First-principles data

| Crystal | Symmetry | System | lab value | Theory | Remark | Result |
|---|---|---|---|---|---|---|
| niobium nickel germanide (NbNiGe) | P-62m, hexagonal | - | - | PET-OMat-S (machine-learned potential) | - | volume 14.6 Å³/atom |
| aluminum gallium nitride (Al4GaN5) | Immm, orthorhombic | - | - | DFT (PBEsol) | without LO-TO splitting | top optical phonon 770 cm-1 |
| V-Pd compound VPd | Pmma, orthorhombic | - | - | HISS | - | computed band gap 0.00 eV |
| MoSi2C3 | I-4m2, tetragonal | - | - | HSE06 hybrid DFT | - | computed band gap 0.00 eV |
| Mg2Si2P3Sb | C2, monoclinic | - | - | HSE06 hybrid DFT | - | computed band gap 1.62 eV |
| BaNbP2O8 | C2/m, monoclinic | uniaxial ε_[100] = +2.25%, ε_⊥ = 0 | - | HSE06 hybrid DFT | doubtful: a missing or small moment may come from starting with too little spin, or none | computed band gap 0.00 eV |
| otavite (CdCO3) | R-3c, rhombohedral | under 1.5 GPa | - | DFT-LDA | - | computed band gap 3.06 eV |
| SnGe2Br6 | C2/m, monoclinic | - | - | rVV10 | - | mean electron mass 0.37 m_e |
| BaSnF6 | Cmme | - | - | HSE06 hybrid DFT | - | computed smallest direct gap 6.914 eV |
| samarium nickel phosphide (SmNi2P2) | Fmmm, orthorhombic | - | - | r2SCAN meta-GGA | - | volume 14.5 Å³/atom |
| SrCaAsI | R3m, rhombohedral | - | - | DFT (PBEsol) | - | hole mass (harmonic mean over directions) 0.557 m_e; shear modulus (Hill average) 19.14 GPa; Young's modulus (Hill average) 47.73 GPa; elastic constant C11 63.23 GPa; elastic constant C12 18.72 GPa |
| calcium aluminum tin oxide (CaAl2SnO6) | R3, rhombohedral | - | - | DFT (PBEsol) | without LO-TO splitting | top optical phonon 720 cm-1 |
| Al2CO | I-42d, tetragonal | - | - | mBEEF | doubtful: it includes the strain energy of another functional's geometry | energy of formation -1.47 eV/atom |
| Sc-Co-Pt-Cu compound Sc6CoPtCu4 | C2/m, monoclinic | - | - | DFT (PBEsol) | - | volume 16.4 Å³/atom |
| Mo-Pt-Au compound MoPt2Au2 | P-3m1, trigonal | - | - | HSE06 hybrid DFT | - | energy of formation -0.08 eV/atom |
| Zr-Ti-Au compound Zr2TiAu | P4/mmm, tetragonal | (100) in-plane biaxial strain of +1.6%, no out-of-plane cell relaxation | - | EAM (force field) | - | lowest optical phonon at the zone centre (negative if imaginary) 63.37 cm⁻¹ |
| copper zirconium nitride (CuZr3N4) | I4/mmm, tetragonal | - | - | r2SCAN meta-GGA | - | density of states within about 0.2 eV of the Fermi level 0.272 states/eV per atom |
| Ta-Al compound TaAl | P-6m2, hexagonal | - | - | PET-OMAD-S (machine-learned potential) | - | elastic constant C44 108.0 GPa; Poisson's ratio (Hill average) 0.291; longitudinal speed of sound in a polycrystal 5.094 km/s; transverse speed of sound in a polycrystal 2.767 km/s; elastic Debye temperature 359.4 K |
| calcium strontium arsenide (CaSr2As2) | P-3m1, trigonal | - | - | PET-MAD-S 1.6 (machine-learned potential) | - | lowest optical phonon at the zone centre (negative if imaginary) 88.45 cm⁻¹ |
| rubidium magnesium cadmium fluoride (Rb2MgCdF6) | Fm-3m, cubic | - | - | vdW-DF-C09 | - | mean electron mass 0.49 m_e |
| Sr-Mg-Zn-Ga compound SrMgZnGa2 | I-4m2, tetragonal | under 2 GPa | - | HSE06 hybrid DFT | without LO-TO splitting | top optical phonon 253 cm-1 |
| V-Zn-Cu compound VZn3Cu2 | P4/mmm, tetragonal | - | - | PET-MAD-S 1.6 (machine-learned potential) | - | lowest optical phonon at the zone centre (negative if imaginary) 94.00 cm⁻¹ |
| AlAsO4 | Fd-3m, cubic | - | AlAsO4 (P3121): formation enthalpy -1431.1 kJ/mol (298.15 K) | DFT (PBEsol) | - | energy of formation -1.77 eV/atom |
| RhPd5 | P4/mmm | - | - | TM | - | density of states within about 0.2 eV of the Fermi level 2.008 states/eV per atom |